DFT results

## Hf2Zr3C2N3 in I4/mmm, (110) surface, 4.6 Å film
PBEsol results
density of electronic states g(E) within roughly 0.2 eV on either side of the Fermi level: 0.383 states/eV per atom

## tetragonal MoTa4V in P4/mmm
r2SCAN+SOC results
density of electronic states g(E) within roughly 0.2 eV on either side of the Fermi level: 1.159 states/eV per atom

## orthorhombic AlY2 in Pnma, (010)-oriented surface, 7.6-Å-thick slab
BEEF-vdW results
density of electronic states g(E) within roughly 0.2 eV on either side of the Fermi level: 1.313 states/eV per atom

## PoSe3 in Im-3m, (001) surface, 17.6 Å film
HSE06 results
density of electronic states g(E) within roughly 0.2 eV on either side of the Fermi level: 0.474 states/eV per atom